Relaxed structures from a DFT study of these cases:
- H2 adsorbed on amorphous HfO2 with 6.7 OH per nm², carrying the product of O-H* + WF6 → O-WF5* + HF
- the reaction WF5* + H2 → WHF4* + HF on amorphous HfO2 with 6.7 OH per nm², carrying the product of O-H* + WF6 → O-WF5* + HF

They can include metastable forms and reference structures, such as a clean host or a free molecule. Learned potentials proposed many of the starting structures, and made any amorphous part.

A slab (F5H13Hf28O63W), relaxed in r2SCAN+rVV10 with the first 49 atoms held:
110
Lattice="11.0452 0 0 -0.3012 10.8186 0 0 0 30" pbc="T T F"
H 3.936 6.808 6
O 4.146 7.474 6.655
H 0.503 1.544 7.021
H 2.618 3.776 7.006
O 1.034 0.885 7.479
O 1.971 3.436 7.627
H 6.892 8.544 7.691
O 1.544 9.102 7.87
O 9.528 8.735 8.066
Hf 3.057 7.979 8.209
H 4.377 10.627 8.22
O 2.018 6.307 8.3
O 4.565 9.685 8.312
O 6.901 8.256 8.61
Hf -0.088 9.996 8.558
O 10.165 4.413 8.75
Hf 2.333 1.742 8.914
O 4.261 1.958 8.916
Hf 1.026 4.792 8.981
H 6.879 6.044 8.958
O 9.872 0.572 9.287
O 6.962 5.309 9.578
O 7.57 2.533 9.751
Hf 8.725 8.243 9.782
O 1.72 0.124 9.932
Hf 5.617 9.168 10.042
O 1.548 3.061 10.13
Hf 8.717 4.309 10.109
O 3.958 7.954 10.117
Hf 5.618 2.347 10.356
O 9.403 6.454 10.39
O 10.53 9.066 10.431
O 5.564 0.263 10.567
Hf 8.797 1.012 10.78
O 7.66 9.826 10.836
O 0.983 5.385 10.872
O 5.046 4.194 10.951
O 6.887 7.56 10.973
O 9.74 2.813 11.216
Hf 6.206 5.764 11.69
O 1.466 8.172 11.661
Hf 0.732 10.249 11.7
Hf -0.152 6.857 11.828
Hf 0.517 3.438 11.92
O 7.726 4.499 11.956
O 4.279 2.08 12.061
O 6.846 1.814 12.203
Hf 3.387 7.977 12.179
O 5.192 9.052 12.168
O 9.955 0.184 12.26
O 0.991 1.49 12.348
O 4.185 6.126 12.352
O 2.783 10.19 12.549
Hf 5.17 0.305 12.645
O 10.28 5.044 12.584
Hf 4.04 3.962 12.824
O 9.402 8.111 12.822
Hf 7.388 8.696 12.751
O 2.071 4.006 13.152
O 6.784 6.865 13.451
O 6.724 10.458 13.5
Hf 7.463 3.135 13.589
O 5.801 4.327 13.63
O 0.438 9.909 13.726
O 0.402 6.859 13.908
Hf 10.765 1.07 13.987
O -0.069 3.162 14.188
O 2.999 8.117 14.245
O 8.841 1.753 14.335
O 4.465 0.033 14.535
Hf 10.26 5.148 14.567
O 8.288 4.729 14.807
Hf 10.159 8.615 14.773
Hf 2.239 10.083 14.756
O 6.479 1.866 14.938
O 3.848 2.806 14.884
O 7.867 8.712 14.913
H 5.692 5.041 14.961
O 1.526 1.235 15.081
Hf 1.869 3.328 15.111
O 3.231 5.259 15.124
Hf 7.874 0.15 15.186
Hf 7.496 6.619 15.318
O 9.587 10.514 15.344
Hf 1.914 6.809 15.369
O 9.509 6.828 15.604
O 0.761 5.026 15.817
O 5.82 5.502 15.869
O 0.973 8.637 15.856
Hf 4.838 1.429 15.956
O 3.064 10.8 16.686
O 6.481 0.174 16.751
Hf 4.167 4.874 16.948
O 2.474 3.533 17.179
O 2.876 6.591 17.233
O 7.249 7.276 17.341
H 2.731 0.14 17.392
O 5.077 2.959 17.387
H 6.067 10.326 17.444
H 1.745 3.954 17.651
F 8.445 9.537 17.766
H 2.857 7.102 18.044
H 5.639 3.011 18.164
O 4.863 5.388 18.679
W 7.697 8.159 18.808
F 6.079 9.146 18.798
F 9.317 7.294 18.99
H 5.2 6.014 19.318
F 6.87 6.995 20.002
F 8.208 9.236 20.27

A slab (F5H15Hf28O63W), relaxed in r2SCAN+rVV10 with the first 49 atoms held:
112
Lattice="11.0452 0 0 -0.3012 10.8186 0 0 0 30" pbc="T T F"
H 3.936 6.808 6
O 4.146 7.474 6.655
H 0.503 1.544 7.021
H 2.618 3.776 7.006
O 1.034 0.885 7.479
O 1.971 3.436 7.627
H 6.892 8.544 7.691
O 1.544 9.102 7.87
O 9.528 8.735 8.066
Hf 3.057 7.979 8.209
H 4.377 10.627 8.22
O 2.018 6.307 8.3
O 4.565 9.685 8.312
O 6.901 8.256 8.61
Hf -0.088 9.996 8.558
O 10.165 4.413 8.75
Hf 2.333 1.742 8.914
O 4.261 1.958 8.916
Hf 1.026 4.792 8.981
H 6.879 6.044 8.958
O 9.872 0.572 9.287
O 6.962 5.309 9.578
O 7.57 2.533 9.751
Hf 8.725 8.243 9.782
O 1.72 0.124 9.932
Hf 5.617 9.168 10.042
O 1.548 3.061 10.13
Hf 8.717 4.309 10.109
O 3.958 7.954 10.117
Hf 5.618 2.347 10.356
O 9.403 6.454 10.39
O 10.53 9.066 10.431
O 5.564 0.263 10.567
Hf 8.797 1.012 10.78
O 7.66 9.826 10.836
O 0.983 5.385 10.872
O 5.046 4.194 10.951
O 6.887 7.56 10.973
O 9.74 2.813 11.216
Hf 6.206 5.764 11.69
O 1.466 8.172 11.661
Hf 0.732 10.249 11.7
Hf -0.152 6.857 11.828
Hf 0.517 3.438 11.92
O 7.726 4.499 11.956
O 4.279 2.08 12.061
O 6.846 1.814 12.203
Hf 3.387 7.977 12.179
O 5.192 9.052 12.168
O 9.964 0.181 12.251
O 0.995 1.492 12.349
O 4.186 6.126 12.354
O 2.783 10.187 12.545
Hf 5.171 0.303 12.642
O 10.281 5.044 12.584
Hf 4.04 3.961 12.826
O 9.401 8.112 12.821
Hf 7.386 8.7 12.756
O 2.07 4.008 13.153
O 6.787 6.866 13.451
O 6.719 10.459 13.518
Hf 7.465 3.135 13.588
O 5.801 4.327 13.631
O 0.439 9.909 13.725
O 0.403 6.86 13.908
Hf 10.766 1.069 13.982
O -0.07 3.16 14.193
O 3.001 8.12 14.246
O 8.841 1.746 14.304
O 4.453 0.056 14.525
Hf 10.262 5.148 14.567
O 8.292 4.723 14.813
Hf 10.159 8.614 14.771
Hf 2.239 10.087 14.753
O 3.85 2.814 14.884
O 7.871 8.709 14.915
O 6.498 1.88 14.973
H 5.695 5.041 14.963
O 1.526 1.236 15.081
Hf 1.87 3.328 15.112
O 3.231 5.264 15.126
Hf 7.877 0.158 15.204
Hf 7.5 6.618 15.317
O 9.59 10.514 15.34
Hf 1.914 6.813 15.37
O 9.511 6.826 15.604
O 0.761 5.028 15.818
O 5.823 5.503 15.871
O 0.971 8.638 15.856
Hf 4.835 1.431 15.959
O 6.423 0.119 16.721
O 3.062 10.796 16.685
Hf 4.167 4.876 16.946
H 8.741 2.064 16.969
O 2.472 3.535 17.18
O 2.877 6.595 17.233
O 7.262 7.28 17.34
H 2.726 0.129 17.389
O 5.073 2.959 17.393
H 5.978 10.253 17.389
H 8.852 1.512 17.462
H 1.743 3.959 17.649
F 8.379 9.586 17.744
H 2.856 7.105 18.045
H 5.622 3.012 18.179
O 4.862 5.389 18.681
W 7.681 8.186 18.801
F 6.025 9.105 18.787
F 9.336 7.391 18.984
H 5.187 6.022 19.319
F 6.912 6.998 20.006
F 8.148 9.304 20.247

A slab (F5H15Hf28O63W), relaxed in r2SCAN+rVV10 with the first 49 atoms held:
112
Lattice="11.0452 0 0 -0.3012 10.8186 0 0 0 30" pbc="T T F"
H 3.936 6.808 6
O 4.146 7.474 6.655
H 0.503 1.544 7.021
H 2.618 3.776 7.006
O 1.034 0.885 7.479
O 1.971 3.436 7.627
H 6.892 8.544 7.691
O 1.544 9.102 7.87
O 9.528 8.735 8.066
Hf 3.057 7.979 8.209
H 4.377 10.627 8.22
O 2.018 6.307 8.3
O 4.565 9.685 8.312
O 6.901 8.256 8.61
Hf -0.088 9.996 8.558
O 10.165 4.413 8.75
Hf 2.333 1.742 8.914
O 4.261 1.958 8.916
Hf 1.026 4.792 8.981
H 6.879 6.044 8.958
O 9.872 0.572 9.287
O 6.962 5.309 9.578
O 7.57 2.533 9.751
Hf 8.725 8.243 9.782
O 1.72 0.124 9.932
Hf 5.617 9.168 10.042
O 1.548 3.061 10.13
Hf 8.717 4.309 10.109
O 3.958 7.954 10.117
Hf 5.618 2.347 10.356
O 9.403 6.454 10.39
O 10.53 9.066 10.431
O 5.564 0.263 10.567
Hf 8.797 1.012 10.78
O 7.66 9.826 10.836
O 0.983 5.385 10.872
O 5.046 4.194 10.951
O 6.887 7.56 10.973
O 9.74 2.813 11.216
Hf 6.206 5.764 11.69
O 1.466 8.172 11.661
Hf 0.732 10.249 11.7
Hf -0.152 6.857 11.828
Hf 0.517 3.438 11.92
O 7.726 4.499 11.956
O 4.279 2.08 12.061
O 6.846 1.814 12.203
Hf 3.387 7.977 12.179
O 5.192 9.052 12.168
O 9.955 0.184 12.26
O 0.99 1.49 12.348
O 4.184 6.126 12.352
Hf 5.172 0.305 12.646
O 10.283 5.044 12.586
O 2.782 10.191 12.55
Hf 4.041 3.962 12.824
O 9.401 8.111 12.822
Hf 7.387 8.696 12.751
O 2.072 4.003 13.153
O 6.781 6.866 13.451
O 6.724 10.459 13.5
Hf 7.464 3.135 13.588
O 5.801 4.325 13.63
O 0.438 9.909 13.725
O 0.402 6.86 13.909
Hf 10.766 1.07 13.987
O -0.068 3.161 14.191
O 3.001 8.117 14.244
O 8.843 1.754 14.335
O 4.467 0.034 14.535
Hf 10.26 5.148 14.569
O 8.287 4.732 14.794
Hf 10.16 8.614 14.773
Hf 2.241 10.085 14.754
O 6.482 1.867 14.942
O 3.85 2.807 14.891
O 7.868 8.712 14.913
H 5.696 5.036 14.961
O 1.528 1.234 15.08
Hf 1.87 3.328 15.113
O 3.232 5.259 15.122
Hf 7.875 0.148 15.186
Hf 7.497 6.617 15.317
O 9.588 10.514 15.345
Hf 1.916 6.81 15.368
O 9.509 6.828 15.605
O 0.764 5.028 15.817
O 5.825 5.497 15.87
O 0.974 8.637 15.855
Hf 4.84 1.428 15.958
O 3.066 10.799 16.686
O 6.484 0.17 16.752
Hf 4.169 4.87 16.944
O 2.474 3.531 17.18
O 2.881 6.592 17.23
O 7.248 7.276 17.338
H 2.732 0.138 17.391
O 5.081 2.956 17.389
H 6.069 10.321 17.444
H 8.889 4.244 17.589
H 1.746 3.95 17.655
F 8.454 9.531 17.765
H 9.341 4.769 17.865
H 2.86 7.101 18.042
H 5.618 3.007 18.184
O 4.858 5.379 18.681
W 7.705 8.154 18.806
F 6.091 9.145 18.806
F 9.325 7.283 18.977
H 5.196 6.006 19.32
F 6.884 6.986 19.999
F 8.225 9.224 20.269

A slab (F5H13Hf28O63W), relaxed in r2SCAN+rVV10 with the first 49 atoms held:
110
Lattice="11.0452 0 0 -0.3012 10.8186 0 0 0 30" pbc="T T F"
H 3.936 6.808 6
O 4.146 7.474 6.655
H 0.503 1.544 7.021
H 2.618 3.776 7.006
O 1.034 0.885 7.479
O 1.971 3.436 7.627
H 6.892 8.544 7.691
O 1.544 9.102 7.87
O 9.528 8.735 8.066
Hf 3.057 7.979 8.209
H 4.377 10.627 8.22
O 2.018 6.307 8.3
O 4.565 9.685 8.312
O 6.901 8.256 8.61
Hf -0.088 9.996 8.558
O 10.165 4.413 8.75
Hf 2.333 1.742 8.914
O 4.261 1.958 8.916
Hf 1.026 4.792 8.981
H 6.879 6.044 8.958
O 9.872 0.572 9.287
O 6.962 5.309 9.578
O 7.57 2.533 9.751
Hf 8.725 8.243 9.782
O 1.72 0.124 9.932
Hf 5.617 9.168 10.042
O 1.548 3.061 10.13
Hf 8.717 4.309 10.109
O 3.958 7.954 10.117
Hf 5.618 2.347 10.356
O 9.403 6.454 10.39
O 10.53 9.066 10.431
O 5.564 0.263 10.567
Hf 8.797 1.012 10.78
O 7.66 9.826 10.836
O 0.983 5.385 10.872
O 5.046 4.194 10.951
O 6.887 7.56 10.973
O 9.74 2.813 11.216
Hf 6.206 5.764 11.69
O 1.466 8.172 11.661
Hf 0.732 10.249 11.7
Hf -0.152 6.857 11.828
Hf 0.517 3.438 11.92
O 7.726 4.499 11.956
O 4.279 2.08 12.061
O 6.846 1.814 12.203
Hf 3.387 7.977 12.179
O 5.192 9.052 12.168
O 9.96 0.182 12.257
O 0.994 1.488 12.345
O 4.183 6.124 12.348
Hf 5.169 0.303 12.645
O 10.282 5.042 12.583
O 2.783 10.192 12.557
Hf 7.397 8.694 12.748
Hf 4.042 3.965 12.82
O 9.407 8.11 12.832
O 2.076 3.992 13.153
O 6.78 6.866 13.447
O 6.728 10.459 13.476
Hf 7.466 3.14 13.582
O 5.8 4.325 13.628
O 0.436 9.906 13.731
O 0.408 6.855 13.91
Hf 10.776 1.071 13.985
O -0.059 3.158 14.191
O 3.006 8.112 14.243
O 8.851 1.763 14.306
O 4.481 0.024 14.543
Hf 10.264 5.145 14.567
O 8.29 4.725 14.801
Hf 10.16 8.619 14.804
Hf 2.245 10.081 14.757
O 6.487 1.862 14.936
O 3.861 2.799 14.923
O 7.87 8.719 14.913
H 5.696 5.032 14.953
O 1.537 1.229 15.078
Hf 1.877 3.326 15.119
O 3.235 5.247 15.115
Hf 7.881 0.164 15.151
Hf 7.494 6.616 15.311
Hf 1.921 6.803 15.366
O 9.584 10.529 15.354
O 9.506 6.818 15.591
O 0.766 5.023 15.817
O 5.825 5.491 15.862
O 0.985 8.633 15.858
Hf 4.857 1.415 15.97
O 3.074 10.796 16.691
O 6.555 0.167 16.763
Hf 4.177 4.854 16.941
O 2.471 3.533 17.187
O 2.884 6.571 17.229
O 7.258 7.273 17.326
H 2.737 0.139 17.392
O 5.083 2.939 17.407
H 6.259 10.354 17.495
H 1.746 3.964 17.657
F 9.272 8.862 17.711
H 2.853 7.068 18.048
H 5.624 2.998 18.199
O 4.893 5.385 18.661
W 8.081 7.874 18.778
F 9.246 6.442 18.872
F 6.949 9.383 18.883
H 5.263 6.035 19.258
F 6.929 7.041 19.984
F 9.021 8.63 20.225

A slab (F4H14Hf28O63W), relaxed in r2SCAN+rVV10 with the first 49 atoms held:
110
Lattice="11.0452 0 0 -0.3012 10.8186 0 0 0 30" pbc="T T F"
H 3.936 6.808 6
O 4.146 7.474 6.655
H 0.503 1.544 7.021
H 2.618 3.776 7.006
O 1.034 0.885 7.479
O 1.971 3.436 7.627
H 6.892 8.544 7.691
O 1.544 9.102 7.87
O 9.528 8.735 8.066
Hf 3.057 7.979 8.209
H 4.377 10.627 8.22
O 2.018 6.307 8.3
O 4.565 9.685 8.312
O 6.901 8.256 8.61
Hf -0.088 9.996 8.558
O 10.165 4.413 8.75
Hf 2.333 1.742 8.914
O 4.261 1.958 8.916
Hf 1.026 4.792 8.981
H 6.879 6.044 8.958
O 9.872 0.572 9.287
O 6.962 5.309 9.578
O 7.57 2.533 9.751
Hf 8.725 8.243 9.782
O 1.72 0.124 9.932
Hf 5.617 9.168 10.042
O 1.548 3.061 10.13
Hf 8.717 4.309 10.109
O 3.958 7.954 10.117
Hf 5.618 2.347 10.356
O 9.403 6.454 10.39
O 10.53 9.066 10.431
O 5.564 0.263 10.567
Hf 8.797 1.012 10.78
O 7.66 9.826 10.836
O 0.983 5.385 10.872
O 5.046 4.194 10.951
O 6.887 7.56 10.973
O 9.74 2.813 11.216
Hf 6.206 5.764 11.69
O 1.466 8.172 11.661
Hf 0.732 10.249 11.7
Hf -0.152 6.857 11.828
Hf 0.517 3.438 11.92
O 7.726 4.499 11.956
O 4.279 2.08 12.061
O 6.846 1.814 12.203
Hf 3.387 7.977 12.179
O 5.192 9.052 12.168
O 9.95 0.172 12.268
O 0.977 1.478 12.339
O 4.174 6.119 12.326
Hf 5.173 0.307 12.645
O 10.294 5.041 12.591
O 2.795 10.18 12.555
Hf 4.014 4 12.751
O 9.405 8.109 12.802
Hf 7.381 8.68 12.766
O 2.079 3.871 13.158
O 6.786 6.852 13.477
O 6.693 10.443 13.516
Hf 7.481 3.128 13.598
O 5.774 4.263 13.558
O 0.449 9.913 13.732
O 0.4 6.872 13.909
Hf 10.779 1.062 13.989
O -0.088 3.154 14.219
O 3.012 8.118 14.247
O 8.848 1.728 14.292
O 4.428 0.169 14.533
Hf 10.225 5.158 14.575
O 8.271 4.718 14.795
H 5.761 4.909 14.784
Hf 10.152 8.605 14.754
Hf 2.256 10.093 14.76
O 7.923 8.741 14.899
O 6.5 1.882 14.988
O 3.188 5.23 14.969
O 1.563 1.236 15.069
Hf 1.838 3.323 15.15
Hf 7.901 0.148 15.171
O 3.89 2.911 15.255
Hf 7.439 6.654 15.417
Hf 1.912 6.824 15.382
O 9.612 10.523 15.389
O 9.481 6.841 15.582
O 5.837 5.329 15.729
O 0.748 5.048 15.812
O 0.99 8.629 15.864
Hf 4.92 1.376 16.078
O 5.988 7.8 16.645
Hf 4.181 4.705 16.682
O 3.141 10.707 16.699
O 6.622 0.191 16.814
O 2.385 3.599 17.22
O 2.97 6.433 17.181
F 7.614 6.243 17.548
H 2.623 10.659 17.507
O 5.079 2.909 17.555
H 1.712 4.149 17.637
H 6.263 10.373 17.556
H 3.219 7.001 17.926
H 5.842 3.051 18.122
O 5.308 5.593 18.307
W 6.187 7.528 18.376
H 7.73 8.228 18.382
F 6.069 9.398 18.858
F 4.421 7.8 19.099
H 5.046 5.402 19.215
F 6.823 6.796 19.995
